DFT results

* TaK<sub>3</sub>Sb<sub>2</sub>O<sub>9</sub> (space group P-3m1, No. 164), neutral O vacancy defect (next to 2 Sb), 30-atom host supercell: DFT (LDA) theoretical gap between the highest occupied and lowest unoccupied levels 0.025 eV